Simulation summary

At the r2SCAN+rVV10 level, a free-standing (110) film of 4 cation layers cut from non-polar orthorhombic (Pbcn) HfO2 (indexed on a 4.9 × 5.7 × 5.2 Å cell, bare) (remark: the same calculation in HSE06 missed its lab check; the k-mesh can miss a band edge) shows an average bulk-referenced IP of the two surfaces of 7.07 eV.
At the r2SCAN+rVV10 level, a surface Mo atom (bonded to 10 Mo, and to 2 C of the adsorbate; 0.1 Å above the adsorbate-free surface's top heavy atom; one of 2 alike) beside intact adsorbed benzene on adsorbate-free Mo (110) facet (coverage 0.89 × 10¹⁴ cm⁻²) shows a length of the shortest molybdenum–molybdenum bond of 2.72 Å, a maximum bond distance r$_{max}$(Mo–Mo) of 3.16 Å, a minimum substrate–adsorbate bond length d(Mo–C) of 2.21 Å and a longest Mo–C(ads) bond length of 2.55 Å.
According to DD-PBE0, hydrogen interstitial (H_i) in a-In-Sn-Zn-O with In:Sn:Zn = 3:1:2 (number of atoms: 145, sample index: 1, Fermi level: CBM, reference: ½H$_{2}$) (remark: a learned potential made the glass; not checked against measurements) has a minimum formation energy among the sites for charge +1 of -0.97 eV and a most-stable-site formation energy (charge -1, only hydridic H counted at -1) of 0.82 eV.
According to ωB97M-V//ωB97X-D3(BJ), gaseous ZrCl2(NEt2)⁺ (rearranged, cation of: dichloro(diethylamido)zirconium) has a spin degeneracy of the electronic ground state of 1.
At the r2SCAN+rVV10 level, initially bare MgO(100), after replacing 5.7 O per nm² by 2 F each (1.41 nm² surface cell) (remark: a rebuilt layer, which a real surface needn't reach) shows a vacuum potential energy step change from the unmodified surface, relative to the deep-slab potential of -0.24 eV.
According to ωB97X-D3(BJ), the reactant complex of the gas-phase reaction MoOCl4 + Si(OCH3)(OSiH3)3 → MoO(OSi(OSiH3)3)Cl3 + CH3Cl (singlet; second reactant: a molecular model of a methoxy group; surface modeled: silica) has a separation of the carbon and chlorine atoms between which the reaction forms a bond of 3.21 Å and a MBO(C–Cl) for the bond formed during the reaction of 0.00.
According to rev-vdW-DF2//r2SCAN+rVV10, the reaction C (adatom) + Ge (top layer) → C (top layer) + Ge (adatom) (an adatom's exchange into the top layer) on clean germanium (001) surface with a 2×1 reconstruction (2.56 nm² surface cell) (remark: not checked against measurements) has an activation barrier relative to an intermediate of 0.07 eV, an activation energy of the reverse reaction starting from an intermediate of 0.88 eV and a ΔE‡_overall, largest rise from any state to a subsequent one of 0.16 eV.
According to ωB97M-V//ωB97X-D3(BJ), gaseous W(CO)(PH3) (name: carbonyl(phosphine)tungsten) (remark: spin-contaminated) has a W-centred 6s character of the orbital holding the additional electron in the structurally relaxed anion of 55 %, a W-centred 5d character of the orbital holding the additional electron in the structurally relaxed anion of 14 %, a fraction of the excess-electron orbital not spanned by the occupied free-atom shells at the anion equilibrium geometry of 21 % and an RMS radius of the excess-electron orbital in the relaxed anion of 2.3 Å.
According to B3LYP-D4/C-PCM, the third transition state in the aqueous cleavage of the Mo-O bond of MoO2(OH)-OMoO2OH (a cluster model of MoO3) by HCl (3 further explicit waters, etchant at 1 mol/L, its parts already together, a path on which the metal first binds the new group; at this point: Mo-O breaks) has a length of the Mo–O bond to the leaving group of 3.017 Å and an abs(ν$_{imag}$) of 82 cm⁻¹.
According to r2SCAN-D4//PBE0-D3(BJ), the gas-phase reaction MoO2I2 → MoOI2 + O (remark: not checked against measurements) has a reaction enthalpy at 298 K of 618.9 kJ/mol.
At the HSE06-D3(BJ)//r2SCAN+rVV10 level, the reaction SiH3CH3(g) → SiH2CH3* + H* (dissociative adsorption) at the two atoms of one dimer (bare Si and bare Si) on adsorbate-free Si(001)-2×1 with one Sn atom on the nearest crystallographically similar top site not bonded to the site (2.36 nm² surface cell) (remark: r2SCAN+rVV10 missed its lab check on barriers) shows a surface reaction barrier from the adsorbed reactant, E$_{act}$ of 0.39 eV, an E$_{TS}$ relative to separated reactants of -0.36 eV and a barrier for the reverse reaction of 2.01 eV.
At the CCSD(T)//ωB97X-D3(BJ) level, the gas-phase DEA pathway of SiH(NCO) with SiH⁻ as the ionic fragment and NCO as the neutral fragment (remark: not checked against measurements) shows a 0 K thermochemical threshold energy of 3.45 eV.